DFT results

HSE06 hybrid DFT predicts that monoclinic Sc4S3O5 (Cm) (remark: doubtful: it includes the strain energy of another functional's geometry) has an enthalpy of formation of -2.5 eV/atom.
DFT-LDA gives Sb3GaPAs3 (R3m) (remark: doubtful: it includes the strain energy of another functional's geometry) an enthalpy of formation of 0.1 eV/atom.
GGA-PBEsol predicts that rhombohedral CsRb2Na3Sb2 (R-3m) has an elastic constant C33 of 26.30 GPa, an elastic constant C44 of 7.43 GPa, an isotropic Poisson ratio (VRH) of 0.275, a longitudinal wave velocity of the polycrystalline aggregate of 2.513 km/s, a S-wave velocity of the polycrystalline material of 1.399 km/s and a Debye characteristic temperature from elastic data of 133.5 K.
MS2 predicts that tetragonal AgAlCl4 (I-4) (remark: doubtful: it includes the strain energy of another functional's geometry) has an enthalpy of formation of -1.3 eV/atom.
r2SCAN meta-GGA predicts that antiperovskite Ca3SnO (+1.5% biaxial strain in the (110) plane) (remark: doubtful: the gap is so narrow that the bands may be crossed or inverted) has a computed minimum direct energy gap of 0.120 eV.
GGA-PBEsol gives orthorhombic Li2Mg (Cmcm) a N(E) within ~0.2 eV of E_F of 0.484 states/eV per atom.
GGA-PBEsol predicts that tetragonal HfZrO4 (P-4m2) (+1.5% shear strain between [001] and [110]) (remark: without LO-TO splitting) has a highest phonon wavenumber at q = 0 (without LO–TO splitting) of 656 cm-1.
LDA (VWN) gives Ge2SSe2Te (P3m1) a N(E) within ~0.2 eV of E_F of 0.453 states/eV per atom.
GW (G₀W₀@HSE06) predicts that hexagonal LiBaBi (P63/mmc) (on the lattice of LiBaSb) has a computed minimum direct energy gap of 1.374 eV.
GGA-PBEsol predicts that tetragonal BaMnSb (P4/nmm) (remark: not the ground state) has a S-wave velocity of the polycrystalline material of 1.716 km/s and a Debye characteristic temperature from elastic data of 187.7 K.
GGA-PBEsol gives trigonal InAl3N2As2 (P3m1) a modulus of rigidity (Hill average) of 36.77 GPa, an aggregate Young's modulus Y (VRH) of 97.95 GPa, an elastic constant C11 of 143.1 GPa, an elastic constant C12 of 69.84 GPa, an elastic constant C13 of 67.85 GPa and an elastic constant C33 of 181.9 GPa.
MACE-MPA-0 (machine-learned potential) predicts that hexagonal ScHfN2 (P63/mmc) (remark: without LO-TO splitting) has a highest phonon wavenumber at q = 0 (without LO–TO splitting) of 586 cm-1.